Computed values

| Compound | Symmetry | Case | Functional | Theoretical largest spacing between adjacent energy levels near the Fermi level [eV] | Theoretical HOMO-LUMO energy gap ΔEHL [eV] | experiment |
|---|---|---|---|---|---|---|
| 2H-AlCuO2 | P63/mmc, hexagonal | point defect Zr_Cu, site fraction 1/8 | GGA-PBEsol | 0.281 | 0.000 | - |
| monoclinic Ga5Al2Sb7 (gallium aluminum antimonide) | Cm, monoclinic | point defect Zn_Ga (site 2 of 5), site fraction 1/15 | HSE | 0.781 | 0.000 | - |
| Pb5Zn5Se8Te2 | P1 | As substituting for Se (site 8 of 8), 1 in 16 | HSE | 1.105 | 0.000 | - |
| rhombohedral LaAlO3 | R-3c | P substituting for Al, 25% P | DD-RSH-CAM+SOC | 4.672 | 4.672 | undoped LaAlO3 (perovskite, R-3c): band gap = 5.6 eV |
| monoclinic Sn2Zn3MgSO7 | Cm, monoclinic | middle pair | DD-RSH-CAM | 3.863 | 3.863 | - |
| monoclinic Al3In4P3As4 | Cm, monoclinic | point defect Hg_Al (site 2 of 3), site fraction 1/9 | HSE | 1.285 | 0.000 | - |
| tetragonal Mg2CoH5 (magnesium cobalt hydride) | P4/nmm, tetragonal | - | revTPSS | 0.290 | 0.290 | band gap = 2.0 eV (empty Mg p-states to valence band edge, X-ray absorption and emission) |
| HgZn5S3Se3 | Pm | Cl substituting for S (next to 2 Hg and 2 Zn), 1 in 6 | HSE | 1.776 | 0.000 | - |